Computed values

gaseous Co(OMe)2, name: dimethoxocobalt by r2SCAN-D4//ωB97X-D3(BJ) (remark: not checked against measurements) => vertical ionisation energy (VIE) 8.17 eV, IP_ad 7.97 eV, vertical electron affinity (VEA) 0.88 eV, adiabatic electron affinity (AEA) 1.20 eV
gaseous GaH(NMe2), name: (dimethylamido)hydridogallium by B2GP-PLYP-D3(BJ)//ωB97X-D3(BJ) (remark: not checked against measurements) => vertical ionisation energy (VIE) 7.69 eV, IP_ad 6.50 eV, vertical electron affinity (VEA) 0.73 eV, adiabatic electron affinity (AEA) 1.24 eV, VDE (anion) 1.59 eV
gaseous AsS, name: arsenic monosulfide by PBE0-D3(BJ)//ωB97X-D3(BJ) (remark: not checked against measurements) => vertical ionisation energy (VIE) 8.06 eV, IP_ad 8.00 eV, vertical electron affinity (VEA) 1.53 eV, adiabatic electron affinity (AEA) 1.71 eV, VDE (anion) 1.80 eV
gaseous SF2Cl, name: chlorodifluorosulfur by PBE0-D3(BJ)//ωB97X-D3(BJ) (remark: not checked against measurements) => vertical ionisation energy (VIE) 10.36 eV, vertical electron affinity (VEA) 2.17 eV, VDE (anion) 3.82 eV
gaseous HNCO, name: isocyanic acid by B2GP-PLYP-D3(BJ)//ωB97X-D3(BJ) => vertical ionisation energy (VIE) 11.80 eV, IP_ad 11.58 eV
gaseous Ir(acac)(CO)2, name: (acetylacetonato)dicarbonyliridium by B2GP-PLYP-D3(BJ)//ωB97X-D3(BJ) (remark: not checked against measurements) => vertical ionisation energy (VIE) 8.48 eV, IP_ad 8.32 eV, vertical electron affinity (VEA) 0.16 eV, adiabatic electron affinity (AEA) 0.51 eV, VDE (anion) 0.69 eV
gaseous SiH3(nPr), name: propylsilane by B2GP-PLYP-D3(BJ)//ωB97X-D3(BJ) (remark: not checked against measurements) => vertical ionisation energy (VIE) 10.64 eV, IP_ad 9.61 eV
gaseous Ti(OiPr)2, name: diisopropoxotitanium by B2GP-PLYP-D3(BJ)//ωB97X-D3(BJ) (remark: not checked against measurements) => vertical ionisation energy (VIE) 6.33 eV, IP_ad 6.12 eV
gaseous Rh(chd), name: (1,3-cyclohexadiene)rhodium by ωB97M-V//ωB97X-D3(BJ) (remark: not checked against measurements) => vertical ionisation energy (VIE) 5.93 eV, IP_ad 5.81 eV, vertical electron affinity (VEA) 0.22 eV, adiabatic electron affinity (AEA) 0.29 eV, VDE (anion) 0.30 eV
gaseous ZrOF2, name: difluorooxozirconium by B2GP-PLYP-D3(BJ)//ωB97X-D3(BJ) (remark: not checked against measurements) => vertical ionisation energy (VIE) 11.61 eV, IP_ad 10.69 eV, vertical electron affinity (VEA) 1.46 eV, adiabatic electron affinity (AEA) 1.62 eV, VDE (anion) 1.69 eV
gaseous AlMe(OAc), name: (acetato)(methyl)aluminium by PBE0-D3(BJ)//ωB97X-D3(BJ) (remark: not checked against measurements) => vertical ionisation energy (VIE) 7.13 eV, IP_ad 6.03 eV, vertical electron affinity (VEA) 0.39 eV, adiabatic electron affinity (AEA) 0.78 eV, VDE (anion) 1.25 eV
gaseous SiEt(OMe)2, name: ethyldimethoxosilicon by ωB97M-V//ωB97X-D3(BJ) (remark: not checked against measurements) => vertical ionisation energy (VIE) 7.07 eV, IP_ad 5.73 eV, vertical electron affinity (VEA) 0.44 eV, adiabatic electron affinity (AEA) 1.27 eV, VDE (anion) 1.95 eV